PBE0-D3(BJ) on r2SCAN+rVV10 geometries gives the reaction Si-H + NH3 → Si-NH2 + H2 of one molecule with one Si-H bond in amorphous SiCN:H with a hydrogen content of 39 at.% (simulation cell Si36N22C28H54) (at the bond giving the lowest saddle point located) (remark: barely checked against measurements; the glass is a bond-switching model; probably about 0.2 eV too low, to judge by coupled cluster on molecules) an activation barrier (from the molecule's lowest state beside the bond) of 1.21 eV.
DFT (PBEsol) predicts that tetragonal (P42/nmc) Hf0.5Zr0.5O2 with Sn on 12.5% of the cation sites (stress-free, one quasi-random Hf14Zr14Sn4O64 cell) (remark: the same calculation in r2SCAN+rVV10 missed its lab check) has a mean static permittivity (at fixed strain) of 52.2, a lowest principal static permittivity (at fixed strain) of 18.8, a middle principal static permittivity (at fixed strain) of 62.7 and a highest principal static permittivity (at fixed strain) of 75.0.
scalar-relativistic r2SCAN gives a neutral Co atom interacting with a neutral Ni atom in vacuum (lowest state found, V(r)/(Z_1Z_2e²/4πε_0r)) (remark: not checked against measurements) a screening function (0.25 Å apart) of 0.185, a screening function (0.3 Å apart) of 0.144, a screening function (0.35 Å apart) of 0.114, a screening function (0.4 Å apart) of 0.0909, a screening function (0.45 Å apart) of 0.0699 and a screening function (0.5 Å apart) of 0.0540.
HSE06 hybrid DFT gives missing O atom with N added, near the boundary of amorphous Al2O3 on amorphous InGa3Zn2O8 (depth in a-InGa3Zn2O8 = 0.8 Å, relative to interface 2) (remark: one site in one model; shallow levels aren't counted; includes a wider rearrangement of the stack) a stable charge with the Fermi level at the VBM of amorphous InGa3Zn2O8 of 4 e and a stable charge with the Fermi level at the CBM of amorphous InGa3Zn2O8 of -1 e.
transition-state theory on rev-vdW-DF2//r2SCAN+rVV10 gives the reaction O-H* + HfCpCl3 → O-HfCl3* + CpH (HfCpCl3 = trichloro(cyclopentadienyl)hafnium) on Cu2O(100) model of the Cu native oxide, with 5.6 bridging OH sites per nm² (supercell area 1.43 nm², p_gas = 10 Pa) (remark: this method missed its lab check on sticking probabilities; includes a rearrangement of the surface; with estimated vibrations) a log10 of the net rate per site in s⁻¹, ignoring competing reactions (150 °C) of 0.0, a log10 of the net rate per site in s⁻¹, ignoring competing reactions (250 °C) of -0.3, a log10 of the net rate per site in s⁻¹, ignoring competing reactions (350 °C) of -0.5 and a log10 of the net rate per site in s⁻¹, ignoring competing reactions (450 °C) of -0.6.
ωB97M-V//ωB97X-D3(BJ) predicts that the gas-phase dissociation Zr(NMe2)2⁻ → Zr(NMe2)⁻ + NMe2 (remark: not checked against measurements) has a dissociation energy at 0 K of 3.69 eV.
one-shot HSE06 on r2SCAN+rVV10 orbitals and geometries predicts that a free-standing (100) film of 5 cation layers cut from polar orthorhombic (Pca21) Hf0.5Zr0.5O2 (polar axis c, Hf and Zr in alternate planes, bare) (remark: this method missed its lab check; the k-mesh can miss a band edge) has an ionisation energy (from the bulk band edge, polarization's positive face) of 8.56 eV and an ionisation energy (from the bulk band edge, polarization's negative face) of 8.69 eV.
HSE06 on r2SCAN geometries predicts that a Zn atom (neighbours O at 1.95, 2.02, 2.03 and 2.06 Å; nearest metal Zn at 3.02 Å; 4.21 Å from the defect) at an O vacancy (charge +1; the missing O was bonded to 1 Ga and 2 Zn; nearest metals Ga at 1.8 Å, Zn at 2.1 Å, Zn at 2.3 Å, Zn at 3.2 Å and Ga at 3.4 Å) in amorphous Ga-Zn-O with Ga:Zn = 1:2 (remark: not checked against measurements; a learned potential made the glass; it may ionize in a larger cell; the isotropic part lacks core polarization; this form is never the stable one in HSE06) has an isotropic ⁶⁷Zn hyperfine coupling of 34.3 MHz, a principal ⁶⁷Zn hyperfine value (smallest in size) of 33.4 MHz, a principal ⁶⁷Zn hyperfine value (middle in size) of 33.7 MHz and a principal ⁶⁷Zn hyperfine value (largest in size) of 35.7 MHz.